With r2SCAN+rVV10, we obtain for triclinic InSnICl2 (P1, #1) a 5s orbital population per In atom (occupied states) of 1.9, a band center ε_5s − E_VBM of occupied In states of -2.73 eV, a 5p orbital population per In atom (occupied states) of 0.9, a 5s orbital population per Sn atom (occupied states) of 1.8, a band center ε_5s − E_VBM of occupied Sn states of -5.33 eV and a 5p orbital population per Sn atom (occupied states) of 1.5. With r2SCAN meta-GGA, we obtain for tetragonal CdZnSi2As4 (I-4, #82) a 4d orbital population per Cd atom (occupied states) of 10, a band center ε_4d − E_VBM of occupied Cd states of -8.43 eV, a 3d orbital population per Zn atom (occupied states) of 10, a band center ε_3d − E_VBM of occupied Zn states of -6.92 eV, a 3p orbital population per Si atom (occupied states) of 2.4 and a 4s orbital population per As atom (occupied states) of 1.6. Calculations on orthorhombic Mn-Ru compound Mn5Ru3 (Cmmm, #65) with r2SCAN meta-GGA yield a 3d orbital population per Mn atom (occupied states) of 5.6, a Mn 3d-band center vs. E_F (occupied states) of -2.99 eV, a 4d orbital population per Ru atom (occupied states) of 7.5 and a Ru 4d-band center vs. E_F (occupied states) of -2.57 eV. With r2SCAN+rVV10, we obtain for tetragonal Cs2BrF (P4/nmm, #129) a 5p orbital population per Cs atom (occupied states) of 5.9, a band center ε_5p − E_VBM of occupied Cs states of -6.03 eV, a 4p orbital population per Br atom (occupied states) of 5.8, a band center ε_4p − E_VBM of occupied Br states of -0.16 eV, a 2p orbital population per F atom (occupied states) of 5.9 and a band center ε_2p − E_VBM of occupied F states of -0.93 eV.